When hexagonal CdZn (space group #187) is calculated with r²SCAN+D3(BJ), the average volume per atom is 18 A^3/atom.
We ran DFT-LDA on orthorhombic GaAlNP (space group #25) (+2% biaxial strain in the (001) plane, other dimensions held) (remark: doubtful) and found that its average DOS within approximately ±0.2 eV of the Fermi level is 0.030 states/eV per atom.
When NbSe2 (space group P-3m1) (on the lattice of NbS2) is calculated with rev-vdW-DF2 (remark: without LO-TO splitting), the highest Γ-point phonon frequency is 322 cm⁻¹.
We ran PET-OMAD-S (machine-learned potential) on trigonal In<sub>3</sub>GaSb<sub>4</sub> (space group #156) (remark: without LO-TO splitting) and found that its highest Γ-point phonon frequency is 197 cm⁻¹.
When cubic MoPt (space group #221) is calculated with GGA-PBEsol, the calculated band gap is 0.0 eV.
We ran GGA-PBEsol on trigonal TaSiC<sub>2</sub> (space group #156) (P3m1 order with 25% unlike pairs) and found that its average volume per atom is 12 A^3/atom.
We ran GGA-PBEsol on orthorhombic Pt<sub>3</sub>NiSi<sub>4</sub> (space group #36) (-2% biaxial strain in the (001) plane) and found that its lattice parameter a is 6.912 angstrom, its unit-cell parameter b is 11.51 angstrom, its c-axis length is 5.582 angstrom, its ρ<sub>calc</sub> is 11.31 g/cm^3, its mean nearest-neighbor separation is 2.349 angstrom and its shortest Ni–neighbor distance in the first coordination shell is 2.319 angstrom.
When trigonal SnSi<sub>5</sub>C<sub>6</sub> (space group #156) (+3% uniaxial strain along [11-20], other dimensions held) is calculated with GFN1-xTB (tight binding), the effective mass of electrons is 0.79 m_e.